{"compound": "OH⁻ attack on Si(SiH3)3–Cl (molecular model of silicon after a halogen etch) in water with rupture of the Si–Cl bond", "system": "6 further explicit waters, etchant at 1 mol/L, direct path with no adduct", "method": "LC-ωPBE-D3(BJ)/SMD//B3LYP-D4", "remark": "this method missed its lab check", "Gibbs energy of the reactant complex relative to the separated reactants (25 °C) [kJ/mol]": 27.4, "Gibbs energy of the product complex relative to the separated reactants (25 °C) [kJ/mol]": -69.4}
{"compound": "O-deficient site (V_O) with 2 H added, close to the a-La2O3/a-SiO2 interface", "system": "1.8 Å into the amorphous La2O3 from interface 1", "method": "HSE06", "remark": "one site in one model; a metastable level; includes a wider rearrangement of the stack; this method missed its lab check", "transition level above valence band of amorphous La2O3 (+2/+1) [eV]": 4.00, "transition level above valence band of amorphous La2O3 (+1/0) [eV]": 2.68}
{"compound": "cubic diamond (carbon)", "system": "S-B pair (S_C–B_C), charge 0, spin 1/2, about Cs symmetry, nucleus: C with 4 C at 1.53 to 1.56 Å, 2.47 Å from the atom with the most spin, mean of 2 alike", "method": "HSE06", "isotropic ¹³C hyperfine coupling a [MHz]": 42.3, "axial ¹³C hyperfine coupling b (A∥ = a + 2b) [MHz]": 0.95, "net spin on the atom (in its Voronoi cell) [electrons]": 0.021, "net s spin on the atom (in its PAW sphere) [electrons]": 0.005, "net p spin on the atom (in its PAW sphere) [electrons]": 0.001}
{"compound": "molybdenum", "space_group": "Im-3m", "system": "Mn-Mn pair (Mn on Mo's site), 108-site supercell, 3.11 Å apart, on lattice sites 3.15 Å apart, sharing 4 host neighbours, parallel moments", "method": "r2SCAN", "change in the relaxation volume on pairing [Å³]": 0.0, "largest displacement of a host atom [Å]": 0.03, "Bader charge of Mn [e]": 0.24, "shortest Mn-Mo distance [Å]": 2.73, "displacement of Mn off the lattice site [Å]": 0.02}
{"compound": "gas-phase protolysis YCp3 + CH3OH → Y(CH3O)Cp2 + CpH", "method": "ωB97M-V//ωB97X-D3(BJ)", "remark": "this method missed its lab check on activation energies; the saddle lies below the separated products", "activation enthalpy at 298 K (from separated reactants, singlet path) [kJ/mol]": 4.2}
{"compound": "low-cristobalite SiO2(101) (single-silanol coverage: 4.9 nm⁻²)", "system": "those unreacted O-H bonds that were held in place (3 per cell) around the step O-SiMe3* + [AlMe2(OiPr)]2 → O-Al2Me3(OiPr)2* + SiMe4 (earlier: SiMe3(NMe2) binds at O-H and loses NMe2 as HNMe2), 1.6 nm² cell", "method": "finite-field PBEsol", "remark": "not checked against measurements; the product may have lower forms; each bond is taken as a local mode", "summed infrared intensity of their stretches (after the step, field normal to the surface) [km/mol]": 30}
{"compound": "rutile (titania)", "system": "Mo replacing Ti (Mo_Ti), charge +1, spin 1/2, about Cs symmetry, nucleus: Mo with 6 O at 1.79 to 2.09 Å, part of the defect and with the most spin", "method": "HSE06", "remark": "transition-metal guests' couplings missed their lab check; its structure isn't quite that of the measured centre; the orbital term is left out, and may be large", "isotropic ⁹⁵Mo hyperfine coupling a [MHz]": 74.5, "axial ⁹⁵Mo hyperfine coupling b (A∥ = a + 2b) [MHz]": 34.1}
{"compound": "TiCl4/Ti5Si3(0001) with mixed Si/Ti termination", "method": "detailed balance with unit sticking on rev-vdW-DF2", "remark": "this method missed its lab check on binding energies; the program warned about an electronic state", "log10 of the desorption rate constant in s⁻¹ (200 °C)": -11.5, "log10 of the desorption rate constant in s⁻¹ (300 °C)": -6.6, "log10 of the desorption rate constant in s⁻¹ (400 °C)": -3.2}